Calculated properties

We ran ωB97M-V/SMD//B3LYP-D4 with no outer waters on aqueous [Y(C3H3O4)(H2O)7]²⁺ (square antiprismatic, singlet, ligand bound by 1 carboxyl O, protonated at carboxyl O; ligand, in any protonation state: malonate) and found that its ε_HOMO is -10.588 eV, its LUMO energy (may be a diffuse state) is 0.372 eV, its solvation free energy (continuum model) is -894.0 kJ mol⁻¹ and its dipole moment about the center of mass is 16.56 D. When an N atom (bonded to 2 C and Sn, and to Ni of the surface; one of 2 alike) of intact adsorbed Sn(NMe2)4 on pristine NiSi(010) in the Pnma setting with b as the smallest lattice parameter (coverage 0.44 per nm²) is calculated with RPBE ΔSCF on r²SCAN+rVV10 geometries (remark: not checked against measurements; the thin slab distorts; the surface is metastable, as it has a lower form; at best metastable, as a reacted form is lower), the vacuum-referenced N 1s binding-energy shift (using the adsorbate-free surface work function) relative to N bonded to 2 C and Sn in gaseous Sn(NMe2)4 is -1.43 eV. When a surface Ta atom (bonded to 5 O, and to O of the adsorbate; 1.9 Å below the adsorbate-free surface's top heavy atom) beside intact adsorbed EtOH on amorphous Ta2O5 with 4.7 OH per nm² (coverage 0.79 per nm²) is calculated with r²SCAN on r²SCAN+rVV10 geometries (remark: one small patch, and a learned potential made the glass; the surface is metastable, as it has a lower form), the Bader charge on Ta in the ground state is 2.94 e and the Bader charge of Ta with the core hole (hole charge included) is 2.82 e. We ran HSE06 on r²SCAN+rVV10 geometries on HfO₂ with the monoclinic P21/c structure and 6.25% cationic substitution by Sn (clamped to the polar phase's (001) plane at 0% biaxial strain, in its own lowest orientation, one quasi-random Hf30Sn2O64 cell) (remark: not checked against measurements) and found that its theoretical E_gap (counting any defect levels) is 5.47 eV. We ran harmonic transition-state theory on rev-vdW-DF2 on the Langmuir–Hinshelwood step Rh(CH₂CHCH₂)(CO)₂* + H* → Rh(CO)₂* + CH₃CHCH₂* on the (111) surface of Rh precovered with 9.9 H per nm² (1.01 nm² cell) (remark: this method missed its lab check on clean surfaces' barriers; the saddle has no imaginary mode on a rigid slab; the barrier may be too low, as DFT didn't follow the whole path; DFT didn't follow the whole path; the saddle is mainly another motion than the bond's breaking; may be too fast, as any rise to the separated fragments isn't counted) and found that its log10 of the site-normalized forward rate constant in s⁻¹ at unit coverages, 200 °C is -3.6, its log10 of the site-normalized forward rate constant in s⁻¹ at unit coverages, 300 °C is -0.6 and its log10 of the site-normalized forward rate constant in s⁻¹ at unit coverages, 400 °C is 1.6. We ran HSE06 ΔSCF on a Si atom (bonded to 3 Si at 2.30 to 2.33 Å; 2.6 Å from the defect's centre; 4.6 Å into the Si0.75Ge0.25 from the Si0.75Ge0.25/SiO2 interface at the channel's upper face) at C on Si's site with added H (charge -1; 3.0 Å into the Si0.75Ge0.25 from the Si0.75Ge0.25/SiO2 interface at the channel's upper face) in a stack of HfO₂/SiO₂ on strained Si₀.₇₅Ge₀.₂₅(001) with the in-plane lattice constant of Si (remark: atoms' shifts narrowly missed their lab check; one small model of the interface; the alloy is an ordered stand-in; the frozen core made Si's shifts 12% too large in test molecules) and found that its Si 2p binding energy minus its average over interior sites of the Si₀.₇₅Ge₀.₂₅ without the defect is -1.46 eV. When randomly placed Re atoms on Al sites in RuAl in Pm-3m (2.8 per 100 lattice sites, or 6% of the Al sites) is calculated with r²SCAN on PBEsol geometries, the electronic density of states at the Fermi energy, N(EF) is 0.69 states/(eV atom). When a P-for-Si substitution paired with a vacancy on the C sublattice in β-SiC (3C polytype, charge 0, spin 1/2, about Cs symmetry, nucleus: Si with 3 C at 1.88 to 1.98 Å, 3.03 Å from the atom with the most spin, mean of 2 alike) is calculated with r²SCAN on HSE06 geometries, the Voronoi spin population of the atom is 0.065 electrons. When a Ge-for-Al substitution paired with a N-for-O substitution in alpha-Al₂O₃ in R3̄c (charge -1, spin 1/2, about C1 symmetry, nucleus: Al with 6 O at 1.84 to 2.00 Å, 3.42 Å from the atom with the most spin) is calculated with HSE06 (remark: this charge is never the stable one; the isotropic part lacks core polarization), the smallest-magnitude principal value of the ²⁷Al hyperfine tensor is 11.9 MHz, the intermediate-magnitude principal value of the ²⁷Al hyperfine tensor is 12.2 MHz and the ²⁷Al principal hyperfine constant Aii (largest in magnitude) is 15.7 MHz. We ran r2SCAN on a metal with a share of the trapped electrons at interstitial H (charge -1; with two electrons trapped on metals) in amorphous mixed oxide of indium, gallium and zinc in the atomic proportions 1:3:2 (remark: such values missed their lab check, which had only other elements; a learned potential made the glass; some sites may ionize in a larger cell; some sites include a lasting rearrangement of the glass; most sites are probably less stable than at charge +1) and found that its mean magnitude of the ¹¹⁵In quadrupolar coupling constant C_Q over the 6 sites coordinated by 5 O is 320 MHz. When Se-site-doped 2H-MoSe₂ (P63/mmc) with an atomic ratio Cl/(Se + Cl) of 1.56% (5.0×10²⁰ cm⁻³) (bulk layered crystal, periodic array of neutral dopants, at the undoped r2SCAN+rVV10 lattice, site symmetry 3m, no spin-orbit coupling) is calculated with TASK on r²SCAN+rVV10 geometries (remark: not checked against measurements; another form is close in energy, and other methods may prefer it; its carriers are neither clearly free nor bound), the ΔEV on doping (host-core aligned) is -0.017 eV, the spectral weight PKm(k) of the valence band edge state is 99 %, the Cl character of the VBM is 0.2 % and the minority-spin VBM minus majority-spin VBM is 0.029 eV. When K on Si's site in TiSi2 in Fddd is calculated with PBEsol on r²SCAN geometries (remark: not checked against measurements), the heat of solution of potassium (references: bulk K and bulk Si) is 5.69 eV. We ran B3LYP-D4/C-PCM on the first transition state (TS1) in the aqueous reaction of F⁻ with Si(OH)₂F-OSi(OH)₃ (SiO₂ model cluster, Si-O scission) (2 further explicit waters, etchant at 1 mol/L, associative path; at this point: Si-F forms) and found that its Si–O(leaving group) distance is 1.621 Å, its imaginary frequency magnitude is 185 cm-1, its d(Si–F) of the forming bond is 2.266 Å and its angle between the forming bond and the leaving-group bond is 86 deg. We ran r²SCAN on r²SCAN+rVV10 geometries on a C atom (in C2H5; bonded to 2 H and C, and to 3 Co of the surface) of the adsorbed product of the step ZnEt2 → ZnEt* + Et* on clean Co(0001) (coverage 1.19 per nm²) (remark: the product may have lower forms) and found that its Bader charge on C in the ground state is -0.41 e, its Bader charge of C with the core hole (hole charge included) is -1.18 e and its ΔN_Bader of the adsorbate (core-hole state minus ground state, overestimates charge transfer) is 0.70. We ran LDA on r²SCAN+rVV10 geometries on a freestanding (0001)-oriented film of wurtzite AlN (P63mc, 6 cation layers thick) (2×2 cell, with 1 × (F⁻ added on the positive face and H⁺ added on the negative face) per 33 Å² cell, faces named by its polarization as cut) (remark: not checked against measurements; the film left that phase as it relaxed, and what it became depends on the search; sensitive to the arrangement of H) and found that its vacuum level offset ΔE_vac (positive polar face minus negative polar face) is 3.70 eV. When the aqueous cleavage of the Si-Si bond of Si(OH)3-SiH2CH3 (a cluster model of carbon-doped silicon) by F⁻ (3 further explicit waters, etchant at 1 mol/L, associative path) is calculated with PBE0-D3(BJ)/SMD//B3LYP-D4 (remark: this method missed its lab check; in ωB97M-V/SMD it lies below a neighboring minimum, so is no barrier from that side), the ΔG‡ for H transfer via TS3 measured from the separated reactants at 25 °C is 44.4 kJ mol⁻¹. We ran spin-polarized r²SCAN+rVV10 on geometries relaxed without spin on a shorted capacitor of polar (Pca21) Hf0.5Zr0.5O2 (001) on Ti-ended TiN(111) and under Al(111) (8 cation planes thick, ordered alloy, rock-salt TiN and fcc Al strained to fit the film, abrupt single-domain model, polarization counted from cubic fluorite, polarized toward the top interface) (remark: the same calculation in HSE06 missed its lab check; the top electrode is strained by up to 6.9%; an electrode reconstructed) and found that its electron barrier height for polarization directed away from the interface is 1.02 eV, its electron barrier Φe at the interface with positive bound polarization charge is 1.73 eV, its hole barrier height for polarization directed away from the interface is 3.60 eV and its Φp (P pointing toward the interface) is 2.89 eV. When a Ga atom (with a share of the trapped electrons; neighbours O at 1.89, 1.93 and 1.95 Å; nearest metal Zn at 2.55 Å; 2.29 Å from the defect) at interstitial H (charge -1; as a hydroxyl; nearest metals Ga at 2.3 Å, Zn at 2.3 Å, Zn at 2.6 Å, Zn at 2.7 Å and Zn at 2.8 Å) in amorphous mixed oxide of indium, gallium and zinc in the atomic proportions 1:3:6 is calculated with HSE06 ΔSCF on r²SCAN geometries (remark: not checked against measurements; a learned potential made the glass; metals trap two of the electrons, and in HSE06 such forms are almost never as stable as charge +1; without the cell's charged background, about 0.2 eV higher per unit of positive charge), the ΔEB(Ga 2p) with respect to the pristine-film Ga average is -0.50 eV. When near-interface oxygen vacancy in a-La₂O₃/a-SiO₂ (1.2 Å into the amorphous SiO2 from interface 1, total charge 0, reaction: Si-Si + HF → Si-F + H-Si) is calculated with r²SCAN+rVV10 + transition-state theory with a kT/h prefactor (remark: one path at one site in one model; may include a change elsewhere in the stack; the products have a lower arrangement; not checked against measurements), the log10 kr (s⁻¹, ZPE-corrected, T = 125 °C) is -19.9 and the log10 kr (s⁻¹, ZPE-corrected, T = 400 °C) is -6.3. When loss of one Cl atom from adsorbed SiCl₂F to the surface, forming SiClF* and Cl*, on Si-terminated Mo₅Si₃(110) is calculated with RPBE//rev-vdW-DF2 (remark: not checked against measurements), the ΔE_rxn (species adsorbed separately) is -0.71 eV. When WF adsorbed on Si-terminated tetragonal WSi2(112) precovered with 14.5 F per nm² (1.24 nm² cell) is calculated with rev-vdW-DF2 (remark: the surface itself rearranges; the layer rearranges into a lower form than its reference; an adsorbed state may be short-lived; the layer has a lower arrangement that the search missed; may include a further rebuilding of the surface), the shortest adsorbate-to-substrate W–Si bond distance is 2.42 Å, the minimum W-W bond length between adsorbate and surface is 3.19 Å and the d(W–F) in the adsorbate is 1.84 Å. When an ordered monolayer of the amine C12H27N (R-NH2 → RNH2*, R = dodecyl) on unmodified GaN (101̄0) surface (2.43 molecules per nm², 2 per cell) is calculated with BEEF-vdW on rev-vdW-DF2 geometries (remark: not checked against measurements; protons moved, so the layer isn't quite the equation's product), the per-molecule reaction energy ΔEr (from the uncoated surface and gaseous reactant, ΔEr < 0 favorable) is -2.28 eV. We ran DD-RSH-CAM on a Cu interstitial in Si₂CN₄ in Aea2 (remark: a lower state may be missing; less sure for a partly filled d or f shell; a charge may not be stable; the carriers may be the host's own; this method missed its lab check) and found that its (-/2-) level relative to the valence band maximum is 5.28 eV and its (-/2-) level's depth below the conduction band minimum is 2.18 eV. When a near-interfacial In vacancy in the Al₂O₃/In₀.₅Ga₀.₅As(001) heterostructure (As-terminated substrate) (5.4 Å into the In0.5Ga0.5As from interface 2, the lower As-terminated (001) face of In0.5Ga0.5As against Al2O3, at a site bonded to 4 As) is calculated with HSE06 (remark: one site in one model), the net spin magnetic moment in charge state -3 is 0.00 Bohr magnetons and the closest As–As distance across the vacancy at charge -3 is 3.39 Å. We ran HSE06 on an O vacancy with added Cl near the interface of Al2O3 on Al0.25Ga0.75N(0001) (0.8 Å into the amorphous Al2O3 from interface 1, the Ga face, (0001), of Al0.25Ga0.75N against Al2O3) (remark: one site in one model; a nearby site is lower; a lower state of another sort isn't counted; a lower structure may be missing; not checked against measurements) and found that its passivation reaction energy relative to Cl₂ molecules, with the Fermi level at Al₀.₂₅Ga₀.₇₅N midgap (negative if exothermic) is -0.96 eV and its passivation ΔE (exothermic negative) for reaction with HCl giving off 1/2 H₂, Fermi level at gap center of Al₀.₂₅Ga₀.₇₅N is 0.02 eV. We ran r²SCAN+rVV10 on a short-circuited TiN(111)/Hf₀.₅Zr₀.₅O₂(001)/TiN(111) capacitor with a polar Pca2_1 film and Ti-terminated electrodes (8 cation planes thick, ordered alloy, rock-salt TiN strained to fit the film, abrupt single-domain model, polarization counted from cubic fluorite, with Hf in place of all the outermost cations at its top interface, polarized toward the top interface, planes counted from the interface that the polarization points away from) (remark: not checked against measurements) and found that its out-of-plane polar displacement of cations relative to anions in cation layer 2 is 0.28 Å, its out-of-plane polar displacement of cations relative to anions in cation layer 3 is 0.29 Å, its out-of-plane polar displacement of cations relative to anions in cation layer 4 is 0.29 Å, its out-of-plane polar displacement of cations relative to anions in cation layer 5 is 0.29 Å, its out-of-plane polar displacement of cations relative to anions in cation layer 6 is 0.29 Å and its out-of-plane polar displacement of cations relative to anions in cation layer 7 is 0.29 Å. We ran HSE06 ΔSCF on r²SCAN+rVV10 geometries on an O atom (bonded to C and Al, and to Ge of the surface) of intact adsorbed AlMe2(OiPr) on clean Ge(100)-p(2×2) surface with asymmetric dimers (coverage 0.78 per nm²) (remark: its lab check passed, but had no case like this) and found that its O 1s binding energy (referenced to the vacuum level of the adsorbate-free surface, calibrated to one measured line) is 536.62 eV. When SiH3Cl adsorbed on Sc/Si-terminated ScSi(010) (axes c < a < b) is calculated with detailed balance with unit sticking on RPBE//rev-vdW-DF2 (remark: the same calculation in rev-vdW-DF2 missed its lab check on binding energies; some starts fell apart, so it may be short-lived), the log10(kd/s⁻¹) for desorption at 200 °C is 9.2, the log10(kd/s⁻¹) for desorption at 300 °C is 10.4 and the log10(kd/s⁻¹) for desorption at 400 °C is 11.3. We ran a mean-field microkinetic model on optB88-vdW//rev-vdW-DF2 (worse than guessing on published processes) on thermal ALD of TaSi2 on Si-terminated TaSi2(10-12) from TaI5, then SiH2Cl2 (doses: 10 Pa for 2 s then 100 Pa for 10 s, with 5 s purges) (remark: this model missed its lab check; growth from the precursor alone may be false; some by-products' volatility is assumed; no growth of TaSi2; that may be false, as this functional puts deposition too far uphill; the outcome rests on a by-product's vapour pressure, which is very unsure) and found that its net Si loading per cycle at T = 200 °C is 0.0081 atoms/nm² and its net Ta loading per cycle at T = 200 °C is 0.00 atoms/nm². We ran r2SCAN on an extra Ar atom in amorphous Ru50Ta50 (in one cell, at the highest saddle of the easiest endless path, with nearby atoms Ta 2.51, Ta 2.60, Ru 2.66, Ta 2.80, Ru 2.93, Ta 3.19 Å away, without zero-point energy) (remark: not checked against measurements; a site's energy may be too low, if the glass itself settled; a most stable site has a host atom moved to another place, and a lower one may have been missed; for H in metallic glasses such barriers are mostly above the measured ones; a learned potential made the glass) and found that its energy barrier to diffusion E_diff is 3.02 eV. When a Cd-for-In substitution in ordered In₀.₇₅Al₀.₂₅As in P4̄3m (an ordered alloy, with the pure elements as reservoirs) is calculated with HSE06 (remark: not checked against measurements), the midgap formation energy is 0.81 eV, the preferred defect charge q with the electron chemical potential at mid-gap is -1 e, the ΔEf(q = 0) with the Fermi energy at the VBM is 1.15 eV and the ΔEf(q = -1) with the Fermi energy at the VBM is 1.33 eV. We ran DD-PBE0 on HSE06 geometries on In on Hf's site in HfO2 in Pca21 (charge 0, spin 1/2, about C1 symmetry, nucleus: Hf with 7 O at 2.04 to 2.22 Å, 2.04 Å from the atom with the most spin) (remark: a lower, rearranged state exists; the electron may be partly the host's own) and found that its Voronoi spin population of the atom is -0.018 electrons.